(101)-oriented α-cristobalite SiO$_2$ with surface Si–H species at an areal density of 4.9 nm⁻², reaction Si-H* + Ru(PhEt)(Et-chd) → Si-Ru(PhEt)(Et-chd·H)* (Ru(PhEt)(Et-chd) = (1-ethyl-1,4-cyclohexadiene)(ethylbenzene)ruthenium), 1.63 nm² cell by HSE06-D3(BJ)//r²SCAN+rVV10 (remark: not checked against measurements) → reaction energy (from the separated reactants to the adsorbed products, with the surface annealed) -0.60 eV
TiN(111) terminated by a full O overlayer where the next N plane would sit, with one H per three O, reaction O-H* + Ru(PhEt)(Et-chd) → O-Ru(Et-chd)(PhEt·H)* (Ru(PhEt)(Et-chd) = (1-ethyl-1,4-cyclohexadiene)(ethylbenzene)ruthenium), 0.93 nm² cell by rev-vdW-DF2//r²SCAN+rVV10 (remark: not checked against measurements; the path runs on past a lower product) → reaction energy (from the separated reactants to the adsorbed products) -0.04 eV
a-HfO$_2$ with a surface OH coverage of 6.7 per nm², reaction Mo(PhEt)2 → Mo(PhEt)* + PhEt (Mo(PhEt)2 = bis(ethylbenzene)molybdenum), 1.19 nm² cell by r²SCAN+rVV10 (remark: not checked against measurements; one patch of a glass that a learned potential made) → reaction energy (from the separated reactants to the adsorbed products) -0.11 eV, reaction energy (from the separated reactants to the separated products) 0.69 eV, desorption energy of the gaseous product 0.80 eV
β-Si$_3$N$_4$(0001) slab with surface densities of 6.0 nm⁻² for Cl and 6.0 nm⁻² for NH, reaction Cl* + Hf(NEtMe)4 → NEtMe* + HfCl(NEtMe)3 (Hf(NEtMe)4 = tetrakis(ethylmethylamido)hafnium), 1.50 nm² cell by r²SCAN+rVV10 (remark: not checked against measurements) → reaction energy (from the separated reactants to the adsorbed products) -1.52 eV, reaction energy (from the separated reactants to the separated products) -0.88 eV, desorption energy of the gaseous product 0.64 eV
Cu (111), bare, reaction Ru(tmm)(CO)3 → Ru(tmm)(CO)2* + CO* (Ru(tmm)(CO)3 = tricarbonyl(trimethylenemethane)ruthenium), 0.88 nm² cell by RPBE//r²SCAN+rVV10 (remark: not checked against measurements) → reaction energy (from the separated reactants to the adsorbed products) 0.77 eV
clean c-TaN(100), distorted, reaction aniline → NHPh* + H* (by N-H scission, on the surface's metal atoms), 1.54 nm² cell by rev-vdW-DF2//r²SCAN+rVV10 (remark: not checked against measurements; a structure isn't fully relaxed; its electronic state is in doubt; the ideal slab's distortion is peculiar to this cell) → reaction energy (from the separated reactants to the adsorbed products) -2.10 eV
Ru (0001), bare, reaction Co(CO)3(NO) → Co(CO)2(NO)* + CO* at a full inhibitor layer of (dimethylamino)trimethylsilane (bound by SiMe3(NMe2) → SiC5H14N* + ½ H2; 1.9 per nm²), less one molecule per cell,, 1.57 nm² cell by r²SCAN+rVV10 (remark: not checked against measurements) → reaction energy (from the separated reactants to the adsorbed products) -4.33 eV
Mo (110), bare, reaction MoO2Cl2 → MoO2Cl2* (between the inhibitors) at a full inhibitor layer of 1-octanethiol (bound by OctSH → C8H17S* + ½ H2; 5.9 per nm²), less one molecule per cell,, 1.54 nm² cell by r²SCAN+rVV10 (remark: not checked against measurements; the reference layer relaxed to a lower form) → reaction energy (from the separated reactants to the adsorbed products) -3.27 eV